CoNi₂Si₆ (Cmcm) was studied in GFN1-xTB (tight binding) (remark: doubtful: it relaxed to a cell whose proportions differ from the given one's by over 8%), where its energy relative to the I4/mmm ordering equals -15.29 meV atom⁻¹.
HfZr2TiN4 (Cccm) was studied in optB88-vdW (remark: doubtful: it includes the strain energy of another functional's geometry), where its energy relative to the I4/mmm ordering equals -7.737 meV atom⁻¹.
Within PW91, Pb₃STe₂ (Cmmm) (remark: doubtful: it includes the strain energy of another functional's geometry) is found to have an energy relative to the I4/mmm ordering of 14.84 meV atom⁻¹.
Within DFT (PBEsol), Hf2NbN3 (Cmmm) is found to have an energy relative to the I4/mmm ordering of 7.673 meV atom⁻¹.
ordered Sc₀.₇₅Al₀.₂₅N (Pmmm) was studied in DFT (PBE) (remark: doubtful: it includes the strain energy of another functional's geometry), where its energy relative to the I4/mmm ordering equals -16.95 meV atom⁻¹.
Sn₃SSe₂ (Cmcm) was studied in PET-MAD-S 1.6 (machine-learned potential), where its energy relative to the I4/mmm ordering equals -3.744 meV atom⁻¹.